First-principles data

- Ba6Au3Cu9Zn2As10 [#3], distant dopant pair: r²SCAN shortest Zn···Zn pair distance d_min 6.272 angstrom
- Zn2Pt16Si9 [#1], distant dopant pair: GGA-PBEsol shortest Zn···Zn pair distance d_min 4.232 angstrom
- Mg10Zn2Sc [P1], close pair: r²SCAN shortest Zn···Zn pair distance d_min 2.677 angstrom
- Zn2Pt19Ag15 [#1], small pair separation: r²SCAN shortest Zn···Zn pair distance d_min 2.740 angstrom
- ZnAg5Nb2S8 [#21], distant dopant pair: r²SCAN shortest Zn···Zn pair distance d_min 5.966 angstrom